Simulation summary

half-Heusler CoSbZr, (110)-oriented surface, 4.3 Å thick
functional: PBE
γ_surf: 1.58 J/m2

ordered Mg₀.₅Zn₀.₅O (P3m1, No. 156), (112̄0)-oriented surface, 8.2 Å thick
functional: LDA
remark: doubtful: it includes the strain energy of another functional's geometry
γ_surf: 1.34 J/m2

geikielite (magnesium metatitanate), (112̄0)-oriented surface, 5.1 Å thick
functional: PET-OMAD-S (machine-learned potential)
γ_surf: 1.25 J/m2

AuMg₃ (P6₃/mmc, No. 194), (0001)-oriented surface, 17.0 Å thick
functional: PET-MAD-S 1.6 (machine-learned potential)
γ_surf: 0.95 J/m2